Calculated properties

Q: What does SevenNet-0 (machine-learned potential) give for Ga₂AlPAs₂ (Pm) (-1% isotropic strain within the (001) plane)?
A: The E_strain is 1.760 meV/atom and the mean in-plane stress σ∥ (positive = tensile) is -1.268 GPa.

Q: What does DFT (LDA) give for a 2D form of ordered WS₁.₅Se₀.₅ (remark: doubtful)?
A: The EA is 4.11 eV.

Q: What does PBE+D3(BJ) give for 2H-WSSe?
A: The static k value is 12.6.

Task: estimate the MACE-MPA-0 (machine-learned potential) result for ordered Zr₀.₅Ti₀.₅Si (P2₁/m) (-0.8% isotropic strain within the (001) plane).
Answer: E_strain 1.751 meV/atom and mean in-plane stress σ∥ (positive = tensile) -2.152 GPa

Experimentally, Pb2Bi2Te5 (P-3m1) has a formation enthalpy of -225 kJ/mol.
Task: estimate the DFT (LDA) result for Pb₂Bi₂Te₅ (P3̄m1) (remark: doubtful: it includes the strain energy of another functional's geometry).
Answer: heat of formation -0.20 eV/atom

Task: estimate the DFT-PBEsol result for a sheet of Hf2VSe6 (-2.4% biaxial strain in its plane).
Answer: density of states within about 0.2 eV of the Fermi energy 0.495 states/eV per atom, spin polarization P close to the Fermi level 60.71 %, maximum site-projected spin moment 1.001 Bohr magnetons, E_strain 11.31 meV/atom and average in-plane stress σ2D (+ tensile, − compressive) -2.036 N/m

Task: estimate the PET-OMat-S (machine-learned potential) result for In3PAsSb (P3m1).
Answer: single-crystal elastic constant C44 19.03 GPa

Task: estimate the r²SCAN+rVV10 result for InLiO (P4/mmm).
Answer: calculated band gap 0.00 eV